Computed values

Calculations on NaNO3 (10-11)/polar orthorhombic ZrO2 (210) with r2SCAN+rVV10 yield a work of separation (WoS) of 0.975 J/m², a d_min (film–substrate) of 2.21 angstrom and an interfacial dipole shift of -0.505 eV.
Calculations on I-43m Pd16S7(110) on Pm-3m NiAl(110) with r2SCAN+rVV10 yield a work of separation (WoS) of 2.96 J/m², a d_min (film–substrate) of 2.30 angstrom and a work function of the film minus that of the substrate of 0.0162 eV.
Calculations on NaCl (100)/AgCl (100) with r2SCAN+rVV10 yield a work of separation (WoS) of 0.631 J/m², a d_min (film–substrate) of 2.77 angstrom and an interfacial dipole shift of -0.618 eV.
Calculations on P42/mnm MoO2(100) on P63/mmc Ru(10-11) with r2SCAN+rVV10 yield a work of separation (WoS) of 2.59 J/m², a d_min (film–substrate) of 2.05 angstrom and a work function of the film minus that of the substrate of 1.23 eV.
With r2SCAN+rVV10, we obtain for WSi2 (101)/cubic LaAlO3 (110), lattice match 2 (remark: this method failed a lab check: work of separation) a work of separation (WoS) of 1.35 J/m².
Calculations on P-3m1 CaCd2Sb2(0001) on P63/mmc GaS(0001) with r2SCAN+rVV10 yield a work of separation (WoS) of 0.272 J/m², a d_min (film–substrate) of 3.08 angstrom and an interfacial dipole shift of 0.261 eV.
Calculations on FeC2N2S2 (2L) with r2SCAN+rVV10 yield a reversible work of separation per unit interface area of 0.220 J/m², a shear stiffness of 11.8 GPa/nm and a vdW gap between facing atomic planes of 2.69 angstrom.
With r2SCAN+rVV10, we obtain for P-3m1 Ge2Sb2Te5(0001) on P-3m1 CaZn2As2(0001) a work of separation (WoS) of 0.476 J/m², a d_min (film–substrate) of 2.86 angstrom and an interfacial dipole shift of -0.539 eV.
With r2SCAN+rVV10, we obtain for Pt3Ge2 (101)/Nb3Pt (100), lattice match 2 a work of separation (WoS) of 4.01 J/m², a d_min (film–substrate) of 2.55 angstrom and a work function of the film minus that of the substrate of 1.23 eV.
With r2SCAN+rVV10, we obtain for cubic GeTe (100)/cubic GaN (110) a work of separation (WoS) of 1.13 J/m², a d_min (film–substrate) of 1.92 angstrom and an interfacial dipole shift of -0.227 eV.
Calculations on ScAlN2 (010) [wurtzite (10-10)]/HfSe2 (0001) with r2SCAN+rVV10 yield a work of separation (WoS) of 0.731 J/m², a d_min (film–substrate) of 2.99 angstrom and an interfacial dipole shift of -1.37 eV.
With r2SCAN+rVV10, we obtain for SiGe (110)/MgSiN2 (100) a work of separation (WoS) of 1.96 J/m², a d_min (film–substrate) of 1.75 angstrom and an interfacial dipole shift of 1.49 eV.
Calculations on F-43m GaAs(110) on Fm-3m Ba2MgWO6(110) with r2SCAN+rVV10 yield a work of separation (WoS) of 0.706 J/m², a d_min (film–substrate) of 1.94 angstrom and an interfacial dipole shift of 1.34 eV.
With r2SCAN+rVV10, we obtain for In (001)/PdCu3 (100) a work of separation (WoS) of 2.49 J/m², a d_min (film–substrate) of 2.52 angstrom and a work function of the film minus that of the substrate of -0.943 eV.
Calculations on GaP (100)/K2HgO2 (001) with r2SCAN+rVV10 yield a work of separation (WoS) of 0.749 J/m², a d_min (film–substrate) of 1.98 angstrom and an interfacial dipole shift of 4.00 eV.
Calculations on Pm-3m YPd3(111) on Fm-3m Cu(111), fit 2 with r2SCAN+rVV10 yield a work of separation (WoS) of 3.14 J/m², a d_min (film–substrate) of 2.44 angstrom and a work function of the film minus that of the substrate of -0.785 eV.